When NaCaPt2P2 (Pmc21) is calculated with r²SCAN, the Vzz at the Na nucleus is -0.29 ×10²¹ V/m², the EFG asymmetry parameter η at the Na site is 0.46, the magnitude of CQ(Na) is 0.724 MHz, the max. NQR freq. (Na) is 0.374 MHz, the Vzz at the Ca nucleus is -2.89 ×10²¹ V/m² and the EFG asymmetry parameter η at the Ca site is 0.04.
When Cs3KAu2H6 (P-3m1) is calculated with r²SCAN+rVV10, the conduction-band effective mass parallel to the ab plane is 1.9 m_0 and the electron effective mass along the c axis is 1.2 m_0.
We ran r²SCAN on Ni4ZrSc2Ge4 (No. 71) and found that its shear modulus G is 90.2 GPa, its tensile modulus is 225 GPa, its negative ratio of transverse to axial strain is 0.25, its mass density is 7.16 g/cc, its K is 148 GPa and its A^U is 0.05.
When ZnPd6W (No. 123) is calculated with r²SCAN, the intensity reflection coefficient at 450 nm is 66 %, the intensity reflection coefficient at 550 nm is 64 %, the intensity reflection coefficient at 633 nm is 62 % and the intensity reflection coefficient at 650 nm is 62 %.
We ran r²SCAN+rVV10 shifted to the HSE06 gap on C12H10N2S6 (P-1) and found that its computed optical absorption onset relative to Eg is 0.07 eV, its energy at which direct absorption first reaches 10 per micrometre is 3.44 eV, its direct absorption coefficient at 589 nm is 0.00 per μm and its ideal solar cell efficiency η (thickness L = 0.5 μm, direct absorption) is 19.1 %.
When LaMg2InGa (I4mm) is calculated with r²SCAN, the volume-normalized absorption cross section of a small nanosphere in water (400–700 nm) is 17 μm²/μm³ and the volume-normalized absorption cross section of a small nanosphere in water (700–1350 nm) is 5.0 μm²/μm³.
When RuKH2Br8 (No. 12) is calculated with r²SCAN+rVV10, the splitting between the top valence band and the next same-spin band is 0.11 eV.
We ran r²SCAN on AgPdCa2 (No. 225) and found that its optical dielectric constant (real part, 633 nm) is -12 and its imaginary part of the dielectric function at 633 nm is 7.1.